First-principles data

compound & case & theory & remark & final-state energy, EFS, with the bare neutral site and H2 in the gas phase as the energy zero [eV] \\
\hline
regular Ga-O bond near the a-HfO2/a-InGaZn4O7 interface & 2.1 Å into the amorphous InGaZn4O7 from interface 1, total charge 0, reaction: Ga-O + H2 → Ga-H + H-O & HISS & one path at one site in one model; the products have a lower arrangement; not checked against measurements & 0.92 \\
an O vacancy near the interface of amorphous Al2O3 on amorphous In3GaZn2O8 & 0.6 Å into the amorphous In3GaZn2O8 from interface 2, total charge 0, reaction: the O vacancy + H2 → 2 H on its cations & DFT (r2SCAN) & one path at one site in one model; the products have a lower arrangement; not checked against measurements & 0.07 \\